At the r²SCAN+U level, Ni<sub>3</sub>Pt<sub>3</sub>Rh<sub>4</sub>Ir<sub>2</sub>O<sub>18</sub> (space group #55) shows a magnetic moment per atom of 0.06 μB per atom.
At the DFT-HSE06 level, RbLaCu<sub>4</sub>O<sub>8</sub> (space group #50) shows a magnetic moment per atom of 0.00 μB per atom.
According to DFT-HSE06, K<sub>6</sub>NaGeVO<sub>8</sub> (space group #2) has a magnetic moment per atom of 0.00 μB per atom.
At the r²SCAN+U level, CuBe2O3 (space group P42/mmc) shows a magnetic moment per atom of 0.00 μB per atom.
At the DFT-r2SCAN level, Ga3Al7Se15 (space group Cm) shows a magnetic moment per atom of 0.00 μB per atom.
According to r²SCAN+U, La<sub>3</sub>VO<sub>6</sub> (space group #36) (remark: the magnetic order is undecided) has a magnetic moment per atom of 0.20 μB per atom.
According to DFT-r2SCAN, Zr<sub>3</sub>CuSi<sub>3</sub>As<sub>3</sub> (space group #129) has a magnetic moment per atom of 0.00 μB per atom.
According to DFT-r2SCAN, DyAl2C2 (space group P-3m1) (remark: 4f moments left out) has a magnetic moment per atom of 0.00 μB per atom.
According to r²SCAN+rVV10, Cu<sub>2</sub>SnBi<sub>6</sub> (space group #166) has a magnetic moment per atom of 0.00 μB per atom.
At the DFT-r2SCAN level, Zn<sub>2</sub>Si<sub>5</sub>O<sub>12</sub> (space group #4) shows a magnetic moment per atom of 0.00 μB per atom.
At the r²SCAN+U level, Hf3V4O16 (space group P-1) shows a magnetic moment per atom of 0.00 μB per atom.
At the rev-vdW-DF2 level, Li<sub>3</sub>GaGe<sub>2</sub> (space group #63) shows a magnetic moment per atom of 0.00 μB per atom.
According to DFT-r2SCAN, anatase-type TaON has a magnetic moment per atom of 0.00 μB per atom.
According to DFT-r2SCAN, LaNiAsO<sub>6</sub> (space group #188) has a magnetic moment per atom of 0.00 μB per atom.
At the DFT-HSE06 level, LiGaGeO4 (space group P4122) shows a magnetic moment per atom of 0.00 μB per atom.
At the DFT-r2SCAN level, Sc<sub>2</sub>B<sub>2</sub>C (space group #166) shows a magnetic moment per atom of 0.00 μB per atom.
At the r²SCAN+rVV10 level, BaHfTe<sub>3</sub> (space group #62) shows a magnetic moment per atom of 0.00 μB per atom.
According to DFT-r2SCAN, Li<sub>3</sub>CaLaAu<sub>2</sub>Te<sub>2</sub> (space group #129) has a magnetic moment per atom of 0.00 μB per atom.
According to r²SCAN+rVV10, CdBe4Te5 (space group I-4m2) has a magnetic moment per atom of 0.00 μB per atom.
According to PBE0, Cs2BeTiO4 (space group F-43m) has a magnetic moment per atom of 0.00 μB per atom.
According to DFT-r2SCAN, Cr4C3N (space group Fmm2) has a magnetic moment per atom of 0.00 μB per atom.
At the r²SCAN+rVV10 level, AlHf4S8 (space group F-43m) shows a magnetic moment per atom of 0.00 μB per atom.
According to r²SCAN+rVV10, Cu<sub>2</sub>ZnHfTe<sub>4</sub> (space group #111) has a magnetic moment per atom of 0.00 μB per atom.
At the DFT-r2SCAN level, ZnSc<sub>3</sub>N<sub>2</sub> (space group #194) shows a magnetic moment per atom of 0.03 μB per atom.
At the r²SCAN+rVV10 level, Rb<sub>2</sub>Ba<sub>2</sub>SbP (space group #35) shows a magnetic moment per atom of 0.00 μB per atom.
At the r²SCAN+rVV10 level, CsInSb<sub>2</sub>As<sub>2</sub> (space group #20) shows a magnetic moment per atom of 0.00 μB per atom.
According to DFT-PBEsol, Ba<sub>5</sub>Pd<sub>4</sub>S<sub>2</sub> (space group #71) has a magnetic moment per atom of 0.00 μB per atom.
At the DFT-r2SCAN level, LiGeBS<sub>4</sub> (space group #82) shows a magnetic moment per atom of 0.00 μB per atom.
According to DFT-r2SCAN, Ba<sub>7</sub>HfZr<sub>6</sub>O<sub>21</sub> (space group #148) has a magnetic moment per atom of 0.00 μB per atom.
At the DFT-PBEsol level, Pr<sub>2</sub>MgSn<sub>4</sub> (space group #62) (remark: 4f moments left out) shows a magnetic moment per atom of 0.00 μB per atom.
According to r²SCAN+U, Ba3HfTa2Se9 (space group P63/mmc) has a magnetic moment per atom of 0.00 μB per atom.
According to DFT-r2SCAN, BeSiAs<sub>2</sub> (space group #115) has a magnetic moment per atom of 0.00 μB per atom.